formula & space group & case & functional & remark & result \\
\hline
B$_2$CaRu$_3$ & No. 191 & same cell size and shape as CaCo$_3$B$_2$ & r2SCAN meta-GGA & - & c-axis resistivity–mean free path product 4.099 10⁻¹⁶ Ω m² \\
L12 AuPd$_3$ & - & - & OFR2 & - & formation enthalpy -0.1 eV atom⁻¹ \\
MoN$_3$Ta$_2$ & No. 155 & +1% [0001] uniaxial strain & PET-MAD-S 1.6 (machine-learned potential) & - & lowest optical-branch frequency at the BZ center (negative for an imaginary mode) 181.0 1/cm \\
B$_2$Se$_4$Sr & No. 66 & - & revPBE0 & - & calculated band-gap energy 3.4 eV \\
ordered In$_2$Si$_{0.5}$Ge$_{0.5}$STe$_2$ & No. 38 & - & DFT-LDA & doubtful: it includes the strain energy of another functional's geometry & formation enthalpy -0.2 eV atom⁻¹ \\
Na2CdGeS4 & I-42m & - & MACE-MPA-0 (machine-learned potential) & - & elastic constant C$_{44}$ 1.25 GPa; maximum zone-centre phonon frequency ω$_{max}$ of the modelled cell 373.9 1/cm; Hill-averaged Poisson ratio 0.396; longitudinal wave velocity of the polycrystalline aggregate 3.606 km/s; polycrystalline transverse sound velocity 1.500 km/s; Debye temperature from elastic wave velocities 179.9 K \\
AlSiS & C2/m & - & rVV10 & - & maximum zone-centre phonon frequency ω$_{max}$ of the modelled cell 505.8 1/cm \\
Ga$_2$V$_2$Y & No. 139 & under an applied pressure of 15 GPa & r2SCAN meta-GGA & - & atomic volume 16 Å^3/atom \\
CoF$_6$Ga & No. 148 & - & DFT (PBEsol) & - & bulk modulus B$_0$ 35 GPa \\
CoZnSi & P21/m & - & SevenNet-0 (machine-learned potential) & - & formation enthalpy -0.3 eV atom⁻¹ \\
AlB2-type B$_2$Zr & - & +3% shear deformation between [0001] and [1-100] & PET-MAD-S 1.6 (machine-learned potential) & without LO-TO splitting & highest-frequency Γ mode without LO–TO splitting 690 1/cm \\
AuIrMoV & No. 47 & - & HSEsol & - & calculated band-gap energy 0.0 eV \\
S$_3$Te & No. 167 & - & TM & - & atomic volume 20 Å^3/atom \\
Ac$_4$Br$_4$S$_3$Se & No. 121 & - & r2SCAN meta-GGA & - & atomic volume 33 Å^3/atom \\
MnFeGa & I4mm & - & r2SCAN meta-GGA & doubtful & formation enthalpy -0.1 eV atom⁻¹ \\
CuGa$_2$LiSSe$_3$ & No. 8 & - & r2SCAN meta-GGA & - & formation enthalpy -0.8 eV atom⁻¹ \\